| Formula | Symmetry | Case | Theory | Remark | Result | measured |
|---|---|---|---|---|---|---|
| B2SbAs | P-4m2 | - | GW (G0W0@PBEsol) | - | theoretical electronic band gap 1.35 eV | - |
| ordered MgZnSn0.5Si0.5O4 | Imm2 | - | GGA-PBE | - | mean nearest-neighbour (NN) distance of tin for a coordination number of 4 1.965 Å | - |
| Ge3BrI5 | P3m1 | neutral I vacancy (site 2 of 5), 36-atom cell | rVV10 | - | cell spin magnetic moment 1 Bohr magnetons; largest on-site spin moment 0.185 Bohr magnetons | - |
| Lu2TaNbO8 | P2 | neutral Lu vacancy (site 2 of 2), 24-atom cell, from the pure elements | PET-OMat-S (machine-learned potential) | - | defect formation enthalpy ΔHf 14.26 eV | - |
| Al2GaPSb2 | I-4m2 | - | PET-MAD-S 1.6 (machine-learned potential) | - | V/N 26.0 Å³ per atom | - |
| SnSi4C3Ge2 | I-4m2 | (100)-oriented surface, 5.2 Å film | GGA-PBEsol | - | γ_surf 1.20 J m-2 | - |
| Pt4S3Se3Te2 | Pm | neutral Se vacancy (site 2 of 3), 24-atom cell | PBE+D3(BJ) | - | mean outward NN displacement Δr around the defect -0.016 Å; largest host-atom relaxation distance 0.089 Å | - |
| 2H-silicon carbide | - | (11-20)-oriented surface, 7.7 Å film, hydrogen-capped | r2SCAN meta-GGA | - | centre-to-centre vertical distance between the film's highest and lowest atoms other than hydrogen 6.112 Å; minimum interatomic distance excluding H atoms 1.865 Å | - |
| ordered W0.5Mo0.5S1.5Te0.5 | P3m1 | substitutional N impurity at the S site (site 3 of 3), 1 in 12 | DFT-LDA | doubtful: it includes the strain energy of another functional's geometry | substitutional energy 1.35 eV | - |
| Ta3GeSi5 | C2 | (001)-oriented surface, 6.6 Å film | r2SCAN meta-GGA | - | theoretical electronic band gap 0.00 eV | - |
| Ge2SiC | P-4m2 | substitutional P impurity at the Si site, 1 in 8 | GGA-PBEsol | - | DOS within ~0.4 eV of EF 0.138 states/eV per atom | - |
| ordered AlP0.5Sb0.5 | P-4m2 | substitutional Ge impurity at the Sb site, 1 in 8 | SevenNet-l3i5 (machine-learned potential) | - | substitutional energy 0.16 eV | - |
| Ga2AlN3 | Immm | Ti substituting for Ga, 1 in 10 | GGA-PBE | doubtful: it includes the strain energy of another functional's geometry | substitutional energy -2.12 eV | - |
| GeC3 | P-4m2 | - | GGA-PBEsol | - | GH 234.7 GPa; polycrystalline Young's modulus (Hill) 545.0 GPa; elastic stiffness constant C11 588.2 GPa; elastic stiffness constant C12 38.93 GPa; elastic stiffness constant C13 136.1 GPa; elastic stiffness constant C33 625.6 GPa | - |
| PdZnAl4 | I422 | Sn substituting for Zn, 1 in 4 | PW91 | - | DOS within ~0.4 eV of EF 0.323 states/eV per atom | - |
| ordered InP0.25As0.75 | Pmm2 | - | GGA-PBE | - | bulk modulus K 51 GPa | - |
| LiSbSe2 | P21/m | - | HSE06 hybrid DFT | - | theoretical electronic band gap 0.21 eV | - |
| NbReSi | P-62m | - | GGA-PBEsol | - | V/N 14.7 Å³ per atom | - |
| Nb2VCN2 | I4/mmm | - | GGA-PBEsol | - | V/N 10.1 Å³ per atom | - |
| ZrPtSn | F-43m | (110)-oriented surface, 6.8 Å film | r2SCAN meta-GGA | - | γ_surf 1.92 J m-2 | - |
| ScSbSe2Te | R3m | sheet, 1 layer | PBE+D3(BJ) | - | formation energy -0.78 eV atom⁻¹ | - |
| Na2BiSbO6 | R3 | - | GGA-PBE | - | orientationally averaged electronic relative permittivity εr,∞ 3.956; zero-frequency electronic refractive index (directional average) 1.989 | - |
| Y2Al3As2 | C2/m | - | PET-MAD-S 1.6 (machine-learned potential) | - | formation energy -0.75 eV atom⁻¹ | - |
| silver indium sulfide (AgInS2) | P3m1 | (11-20)-oriented surface, 8.2 Å film | GGA-PBEsol | - | mean nearest-neighbour distance 2.432 Å; slab thickness d between the centres of the outermost atoms 7.175 Å; smallest interatomic separation 2.351 Å | - |
| alpha-manganese telluride | P63/mmc | (11-20)-oriented surface, 8.4 Å film | GGA-PBE | not the ground state | electron work function 4.65 eV | MnTe (P63/mmc): work function = 5.14 eV (film, UPS) |
| TiAg | P4/nmm | (110)-oriented surface, 4.0 Å film | r2SCAN meta-GGA | - | DOS within ~0.2 eV of EF 1.185 states/eV per atom | - |
| niobium carbide (NbC) | P63/mmc | (10-10)-oriented surface, 5.4 Å film | r2SCAN meta-GGA | - | γ_surf 2.50 J m-2 | NbC (Fm-3m): mean surface energy = 2.35 J/m² |
| BaSrCd4P4 | P-1 | Ge substituting for P (site 1 of 2), 1 in 12 | r2SCAN+D3(BJ)-ATM | doubtful | cell spin magnetic moment 0.166 Bohr magnetons; largest on-site spin moment 0.036 Bohr magnetons | - |
| SnSiGe2O8 | Imm2 | - | GGA-PBEsol | - | polycrystalline longitudinal sound velocity 8.108 km/s; polycrystalline shear wave velocity 4.532 km/s; Debye temperature from elastic wave velocities 703.9 K | - |
| ZrO2 | P42/nmc | (100) surface, 9.0 Å film | HSE06@PBE | - | theoretical electronic band gap 4.90 eV | bulk ZrO2 (tetragonal, P42/nmc): band gap = 5.8 eV |
| alpha-titanium trichloride | - | sheet, 1 layer | PBE+D3(BJ) | - | mean nearest-neighbour distance 2.415 Å; distance between the outermost atomic planes 2.830 Å; lattice parameter along the a axis 5.950 Å | - |
| ST12 germanium | - | (001)-oriented surface, 7.0 Å film, hydrogen-capped | GGA-PBE | - | ionization potential (IP) 5.17 eV | - |